* gas-phase ligand-exchange reaction MoCl4 + SiH2Cl2 → MoHCl3 + SiHCl3: ωB97X-D3(BJ) Mo-H distance (new bond, first product) 1.65 Å, Mo-H Mayer BO (bond formed, product 1) 0.98, first product's Hirshfeld charge on molybdenum 0.57 e, d(Si–Cl) of the new bond in the second product 2.03 Å, Mayer bond order of the new Si-Cl bond in the second product 1.22, net charge on Si in the second product from Hirshfeld population analysis 0.35 e
* gaseous MoHF5: PBE0-D3(BJ) distance from the central Mo to the ligand H atom 1.656 Å, distance from the central Mo to the ligand F atom 1.828 Å, q_IAO of the central Mo 2.10 e, atoms-in-molecules (AIM) charge of the central Mo atom 2.94 e
* gaseous MoH2F4, name: tetrafluorodihydridomolybdenum: ωB97X-D3(BJ) Mo–H distance (center to ligand) 1.638 Å, Mo–F distance (center to ligand) 1.843 Å, smallest F–Mo–F bond angle 84 °, largest angle subtended at Mo by two F atoms 154 °, smallest F–Mo–H bond angle 82 °, max. bond angle F-Mo-H 122 °
* the gas-phase reaction MoH2Cp2 + HOSiH2OSiH2OH → MoH(OSiH2OSiH2OH)Cp2 + H2, second reactant: a molecular model of a pair of neighbouring silanols; surface modeled: silica: ωB97X-D3(BJ) first reactant's reacting Mo–H bond length 1.67 Å, Mayer bond order of the reacting Mo-H bond in the first reactant 0.84, Hirshfeld charge of Mo in the first reactant 0.35 e, H–O bond length (reacting bond, second reactant) 0.97 Å, BO_Mayer(H–O) of the reacting bond in reactant 2 0.93
* gaseous MoHCl4⁻, triplet, anion of: tetrachlorohydridomolybdenum: ωB97X-D3(BJ) molybdenum–hydrogen distance 1.670 Å, shortest centre–ligand Mo–Cl bond distance 2.276 Å, largest Mo–Cl separation between centre and ligand 2.377 Å, smallest Cl–Mo–Cl bond angle 92 °, largest angle subtended at Mo by two Cl atoms 169 °, smallest Cl–Mo–H bond angle 85 °
* gaseous MoHBr3: PBE0-D3(BJ) distance from the central Mo to the ligand H atom 1.649 Å, distance from the central Mo to the ligand Br atom 2.367 Å, q_IAO of the central Mo 0.87 e, atoms-in-molecules (AIM) charge of the central Mo atom 1.52 e
* gaseous MoH4, name: molybdenum tetrahydride: ωB97X-D3(BJ) Mo–H distance (center to ligand) 1.687 Å, smallest H–Mo–H bond angle 109 °, largest angle subtended at Mo by two H atoms 110 °
* gas-phase ligand-exchange reaction MoCl4 + AlH3 → MoHCl3 + AlH2Cl: ωB97X-D3(BJ) Mo-H distance (new bond, first product) 1.65 Å, Mo-H Mayer BO (bond formed, product 1) 0.98, first product's Hirshfeld charge on molybdenum 0.57 e, d(Al–Cl) of the new bond in the second product 2.10 Å, Mayer bond order of the new Al-Cl bond in the second product 1.18, net charge on Al in the second product from Hirshfeld population analysis 0.52 e
* gas-phase ligand-exchange reaction MoF6 + SiH2Cl2 → MoHF5 + SiHCl2F: ωB97X-D3(BJ) Mo-H distance (new bond, first product) 1.65 Å, Mo-H Mayer BO (bond formed, product 1) 0.92, first product's Hirshfeld charge on molybdenum 1.06 e, d(Si–F) of the new bond in the second product 1.59 Å, Mayer bond order of the new Si-F bond in the second product 1.15, net charge on Si in the second product from Hirshfeld population analysis 0.43 e
* the gas-phase ligand exchange MoCl4 + AlH(CH3)2 → MoHCl3 + Al(CH3)2Cl: ωB97X-D3(BJ) Mo-H distance (new bond, first product) 1.65 Å, Mo-H Mayer BO (bond formed, product 1) 0.98, first product's Hirshfeld charge on molybdenum 0.57 e, d(Al–Cl) of the new bond in the second product 2.11 Å, Mayer bond order of the new Al-Cl bond in the second product 1.14, net charge on Al in the second product from Hirshfeld population analysis 0.58 e
* reactant complex of the gas-phase oxidative addition MoCp(CO)(NO) + SiH2Cl2 → Mo(SiH2Cl)CpCl(CO)(NO), 2S+1 = 1: ωB97X-D3(BJ) r(Mo–H) for the extra bond linking the two reactants 1.73 Å, MBO(Mo–H) for the additional bond between reactants 1 and 2 0.62, Hirshfeld charge of the first reactant fragment 0.24 e
* gas-phase ligand-exchange reaction MoF5 + Si2H6 → MoHF4 + SiH3SiH2F: ωB97X-D3(BJ) Mo-H distance (new bond, first product) 1.65 Å, Mo-H Mayer BO (bond formed, product 1) 0.97, first product's Hirshfeld charge on molybdenum 0.96 e, d(Si–F) of the new bond in the second product 1.61 Å, Mayer bond order of the new Si-F bond in the second product 1.06, Si Hirshfeld charge (reaction site, product 2) 0.33 e
* gas-phase reaction MoH2Cp2 + Si(OH)(NH2)3 → MoH(OSi(NH2)3)Cp2 + H2, second reactant: a molecular model of a silanol on nitride; surface modeled: silicon nitride: ωB97X-D3(BJ) first reactant's reacting Mo–H bond length 1.67 Å, Mayer bond order of the reacting Mo-H bond in the first reactant 0.84, Hirshfeld charge of Mo in the first reactant 0.35 e, H–O bond length (reacting bond, second reactant) 0.96 Å, BO_Mayer(H–O) of the reacting bond in reactant 2 0.94
* gas-phase ligand-exchange reaction MoBr4 + AlH(CH3)2 → MoHBr3 + Al(CH3)2Br: ωB97X-D3(BJ) Mo-H distance (new bond, first product) 1.65 Å, Mo-H Mayer BO (bond formed, product 1) 0.97, first product's Hirshfeld charge on molybdenum 0.47 e, d(Al–Br) of the new bond in the second product 2.27 Å, Mayer bond order of the new Al-Br bond in the second product 1.12, net charge on Al in the second product from Hirshfeld population analysis 0.55 e
* reactant complex of the gas-phase ligand exchange MoH2Cp2 + Al(C2H5)3 → MoH(C2H5)Cp2 + AlH(C2H5)2, 2S+1 = 1: ωB97X-D3(BJ) length of the Mo–H bond that is cleaved in the reaction 1.67 Å, bond order (Mayer) of the Mo–H bond broken on going from reactants to products 0.68, length of the Al–C bond that is cleaved in the reaction 1.99 Å, bond order (Mayer) of the Al–C bond broken on going from reactants to products 1.00, r(Mo–C) for the bond made in the reaction 4.06 Å, Mayer bond order of the new Mo–C bond made by the reaction 0.00
* gas-phase reaction MoH2Cp2 + C6H5OH → MoH(OC6H5)Cp2 + H2, second reactant: a molecular model of a phenolic hydroxyl; surface modeled: an oxidised carbon mask, or a resist: ωB97X-D3(BJ) first reactant's reacting Mo–H bond length 1.67 Å, Mayer bond order of the reacting Mo-H bond in the first reactant 0.84, Hirshfeld charge of Mo in the first reactant 0.35 e, H–O bond length (reacting bond, second reactant) 0.96 Å, BO_Mayer(H–O) of the reacting bond in reactant 2 0.96
* transition state of the gas-phase protolysis MoH2Cp2 + HCl → MoHCp2Cl + H2, on the singlet potential energy surface: ωB97X-D3(BJ) r_Mo–H (breaking bond) 2.36 Å, bond order (Mayer) of the Mo–H bond undergoing cleavage 0.19, r_H–Cl (breaking bond) 2.22 Å, bond order (Mayer) of the H–Cl bond undergoing cleavage 0.07, length of the forming Mo–Cl bond 3.14 Å, Mo–Cl Mayer bond order (forming bond) 0.36
* gas-phase reaction MoH2Cp2 + SiH3NHSiH3 → MoH(N(SiH3)2)Cp2 + H2, second reactant: a molecular model of an imide bridge; surface modeled: silicon nitride: ωB97X-D3(BJ) first reactant's reacting Mo–H bond length 1.67 Å, Mayer bond order of the reacting Mo-H bond in the first reactant 0.84, Hirshfeld charge of Mo in the first reactant 0.35 e, H–N bond length (reacting bond, second reactant) 1.01 Å, BO_Mayer(H–N) of the reacting bond in reactant 2 0.91
* gaseous MoHBr5: PBE0-D3(BJ) distance from the central Mo to the ligand H atom 1.655 Å, shortest Mo-Br bond in the coordination sphere of the central atom 2.387 Å, upper end of the range of central Mo to ligand Br distances 2.597 Å, q_IAO of the central Mo 0.89 e, atoms-in-molecules (AIM) charge of the central Mo atom 1.69 e
* gas-phase ligand-exchange reaction MoCl5 + SiH2Cl2 → MoHCl4 + SiHCl3: ωB97X-D3(BJ) Mo-H distance (new bond, first product) 1.64 Å, Mo-H Mayer BO (bond formed, product 1) 0.92, first product's Hirshfeld charge on molybdenum 0.61 e, d(Si–Cl) of the new bond in the second product 2.03 Å, Mayer bond order of the new Si-Cl bond in the second product 1.22, net charge on Si in the second product from Hirshfeld population analysis 0.35 e
* gas-phase ligand exchange MoH2Cp2 + AlI3 → MoHCp2I + AlHI2: ωB97X-D3(BJ) first reactant's reacting Mo–H bond length 1.67 Å, Mayer bond order of the reacting Mo-H bond in the first reactant 0.84, Hirshfeld charge of Mo in the first reactant 0.35 e, Al–I bond length (reacting bond, second reactant) 2.43 Å, BO_Mayer(Al–I) of the reacting bond in reactant 2 1.29, Hirshfeld charge of the aluminum atom in the second reactant 0.35 e
* gaseous MoH2F2⁻, quartet, anion of: difluorodihydridomolybdenum: ωB97X-D3(BJ) (remark: a ground state's spin is unsure) Mo–H distance (center to ligand) 1.729 Å, Mo–F distance (center to ligand) 1.992 Å, bond angle ∠(F–Mo–F) 134 °, smallest F–Mo–H bond angle 91 °, max. bond angle F-Mo-H 122 °, bond angle ∠(H–Mo–H) 93 °
* the product complex of the gas-phase reaction MoH2Cp2 + Si(OSiH3)3 → MoHCp2 + SiH(OSiH3)3, doublet; second reactant: a molecular model of an E′ centre, which is a threefold Si with an unpaired electron; surface modeled: silica: ωB97X-D3(BJ) length of the Mo–H bond that is cleaved in the reaction 3.67 Å, bond order (Mayer) of the Mo–H bond broken on going from reactants to products 0.00, r(Si–H) for the bond made in the reaction 1.47 Å, Mayer bond order of the new Si–H bond made by the reaction 0.98
* the gas-phase ligand exchange MoO2(acac)2 + Si2H6 → MoH(O)2(acac) + CH3C(O)CHC(CH3)OSiH2SiH3, acac: acetylacetonate: ωB97X-D3(BJ) Mo-H distance (new bond, first product) 1.70 Å, Mo-H Mayer BO (bond formed, product 1) 0.92, first product's Hirshfeld charge on molybdenum 0.86 e, d(Si–O) of the new bond in the second product 1.70 Å, Mayer bond order of the new Si-O bond in the second product 1.09, Si Hirshfeld charge (reaction site, product 2) 0.28 e